When the (10$\bar{1}$0) surface plane of Mg$_{17}$CdZn$_{18}$Se$_{18}$S$_{18}$ (P3m1, trigonal) is calculated with r2SCAN meta-GGA, the specific surface energy is 0.49 J/m².

We ran r2SCAN+rVV10 on the (001) surface plane of Mn$_5$GeSi$_2$ (Cmcm, orthorhombic) and found that its specific surface energy is 1.82 J/m².